Simulation summary

r2SCAN meta-GGA gives H migration by the interstitial mechanism in Rh [Fm-3m] (at the highest saddle for diffusion in three dimensions, H next to 3 Rh) a shortest H-Rh interatomic distance of 1.68 angstrom, a shortest distance from H to any Rh site of the undistorted host lattice of 1.55 angstrom and a hydrogen hopping distance of 1.65 angstrom.